According to at 0 K, r2SCAN, KBaNbO4 in P4/nmm has a largest clamped electro-optic coefficient of 77.95 pm/V, a constant-strain EO figure of merit n³r in the most favorable direction of 687.1 pm/V and a largest clamped electro-optic figure of merit n³r/ε with ε along the field of 8.97 pm/V.

According to at 0 K, r2SCAN, cubic Ba<sub>3</sub>Ga<sub>2</sub>O<sub>5</sub>Cl<sub>2</sub> in I2<sub>1</sub>3, cubic has a largest clamped electro-optic coefficient of 0.39 pm/V, a constant-strain EO figure of merit n³r in the most favorable direction of 2.2 pm/V and a largest clamped electro-optic figure of merit n³r/ε with ε along the field of 0.16 pm/V.

At the at 0 K, r2SCAN+rVV10 level, hexagonal NaSrAs in P-62m, hexagonal shows a largest clamped electro-optic coefficient of 2.26 pm/V, a constant-strain EO figure of merit n³r in the most favorable direction of 44.6 pm/V and a largest clamped electro-optic figure of merit n³r/ε with ε along the field of 2.92 pm/V.

According to at 0 K, r2SCAN+rVV10, Mg3WN4 in Fmm2 has a largest clamped electro-optic coefficient of 6.34 pm/V, a constant-strain EO figure of merit n³r in the most favorable direction of 113.1 pm/V and a largest clamped electro-optic figure of merit n³r/ε with ε along the field of 6.54 pm/V.

At the at 0 K, r2SCAN level, tetragonal BaPbW<sub>2</sub>O<sub>8</sub> in I-4, tetragonal shows a largest clamped electro-optic coefficient of 6.70 pm/V, a constant-strain EO figure of merit n³r in the most favorable direction of 51.5 pm/V and a largest clamped electro-optic figure of merit n³r/ε with ε along the field of 1.92 pm/V.

At the at 0 K, r2SCAN level, Ba2SiAs4 in I-42d shows a largest clamped electro-optic coefficient of 0.68 pm/V, a maximum clamped electro-optic figure of merit n³r of 20.3 pm/V and a maximum clamped electro-optic figure of merit n³r/ε (ε along the field) of 1.04 pm/V.

According to at 0 K, r2SCAN, orthorhombic LaWN<sub>3</sub> in Pna2<sub>1</sub>, orthorhombic has a largest clamped electro-optic coefficient of 15.18 pm/V, a maximum clamped electro-optic figure of merit n³r of 597.2 pm/V and a maximum clamped electro-optic figure of merit n³r/ε (ε along the field) of 6.80 pm/V.

According to at 0 K, r2SCAN, monoclinic Ca<sub>3</sub>SbH(BH<sub>4</sub>)<sub>2</sub> in P2<sub>1</sub>, monoclinic has a largest clamped electro-optic coefficient of 5.57 pm/V, a constant-strain EO figure of merit n³r in the most favorable direction of 54.5 pm/V and a largest clamped electro-optic figure of merit n³r/ε with ε along the field of 4.99 pm/V.

According to at 0 K, r2SCAN, tetragonal Li<sub>2</sub>CaSiO<sub>4</sub> in I-42m, tetragonal has a largest clamped electro-optic coefficient of 0.69 pm/V, a maximum clamped electro-optic figure of merit n³r of 3.3 pm/V and a maximum clamped electro-optic figure of merit n³r/ε (ε along the field) of 0.28 pm/V.

At the at 0 K, r2SCAN+rVV10 level, Na2ZnSnS4 in I-4 shows a largest clamped electro-optic coefficient of 2.94 pm/V, a maximum clamped electro-optic figure of merit n³r of 27.2 pm/V and a maximum clamped electro-optic figure of merit n³r/ε (ε along the field) of 3.64 pm/V.

According to at 0 K, r2SCAN, orthorhombic SrTaO<sub>3</sub>F in Cmc2<sub>1</sub>, orthorhombic has a largest clamped electro-optic coefficient of 13.17 pm/V, a constant-strain EO figure of merit n³r in the most favorable direction of 91.3 pm/V and a largest clamped electro-optic figure of merit n³r/ε with ε along the field of 5.40 pm/V.

According to at 0 K, PBEsol, monoclinic TaSbO<sub>4</sub> in Cc, monoclinic has a largest clamped electro-optic coefficient of 69.30 pm/V, a maximum clamped electro-optic figure of merit n³r of 1195.5 pm/V and a largest clamped electro-optic figure of merit n³r/ε with ε along the field of 10.07 pm/V.

According to at 0 K, r2SCAN, NaNO2 in Imm2 has a largest clamped electro-optic coefficient of 3.09 pm/V, a constant-strain EO figure of merit n³r in the most favorable direction of 11.5 pm/V and a largest clamped electro-optic figure of merit n³r/ε with ε along the field of 2.78 pm/V.

At the at 0 K, r2SCAN level, tetragonal MgHg<sub>2</sub>ZnS<sub>4</sub> in P-4m2, tetragonal shows a largest clamped electro-optic coefficient of 10.07 pm/V, a maximum clamped electro-optic figure of merit n³r of 157.2 pm/V and a maximum clamped electro-optic figure of merit n³r/ε (ε along the field) of 10.64 pm/V.

At the at 0 K, r2SCAN+rVV10 level, orthorhombic RbMgPO<sub>4</sub> in Pna2<sub>1</sub>, orthorhombic shows a largest clamped electro-optic coefficient of 1.59 pm/V, a constant-strain EO figure of merit n³r in the most favorable direction of 5.6 pm/V and a largest clamped electro-optic figure of merit n³r/ε with ε along the field of 0.76 pm/V.

At the at 0 K, r2SCAN level, monoclinic RbAg<sub>3</sub>Nb<sub>4</sub>O<sub>12</sub> in Pm, monoclinic shows a largest clamped electro-optic coefficient of 174.63 pm/V, a constant-strain EO figure of merit n³r in the most favorable direction of 2337.6 pm/V and a largest clamped electro-optic figure of merit n³r/ε with ε along the field of 16.15 pm/V.